Simulation summary

## Zr3PdCu2 in P4/mmm
r2SCAN results
number of 4d electrons per zirconium atom in filled states: 3.1
centre of gravity of the occupied Zr 4d states with respect to the Fermi energy: -2.13 eV
number of 4d electrons per palladium atom in filled states: 9.2
centre of gravity of the occupied Pd 4d states with respect to the Fermi energy: -3.86 eV
number of 3d electrons per copper atom in filled states: 9.6
centre of gravity of the occupied Cu 3d states with respect to the Fermi energy: -3.36 eV

## wurtz-stannite Ag$_2$CdSnS$_4$
r2SCAN+rVV10 results
m*$_{DOS}$ (electrons): 0.14 m_0
effective DOS N$_c$ (T = 300 K): 1.3e+18 cm^-3
energy difference between the first and second conduction bands: 1.08 eV
effective mass (holes): 0.79 m_0
hole density-of-states effective mass: 1.2 m_0
N$_V$ (300 K): 3.1e+19 cm^-3